We ran GGA-PBEsol on Sc₈GeAs₅ (I-4, tetragonal) and found that its density of states within about 0.4 eV of the Fermi level is 0.844 states/eV per atom. When the (11-20) surface of Ge3Si2C (P3m1) (5.5 Å film) is calculated with r²SCAN, the density of states within about 0.2 eV of the Fermi level is 0.256 states/eV per atom.